Simulation summary

| compound | space group | system | theory | remark | result |
|---|---|---|---|---|---|
| CuAlSeS | #24 | substitutional F on the S site | r2SCAN with HSE06 band edges | - | (+/-) CTL above the VBM 1.94 eV; (+/-) CTL below the CBM 0.69 eV |
| wurtzite GaN | #186 | F interstitial | HSE | F_i can rearrange into a lower defect | (+/-) CTL above the VBM 0.73 eV; (+/-) CTL below the CBM 2.47 eV |
| ScAlN2 | Pmc21 | interstitial H | HSE | - | (+/-) CTL above the VBM 2.46 eV; (+/-) CTL below the CBM 1.76 eV |
| β-AgAlO2 | - | substitutional Sr on the Ag site | r2SCAN with HSE06 band edges | - | (+/0) CTL above the VBM 2.32 eV; (+/0) CTL below the CBM 0.07 eV |